Calculated properties

SevenNet-l3i5 (machine-learned potential) run on HfSiC2 (P63mc) finished: E_f = -0.03 eV/atom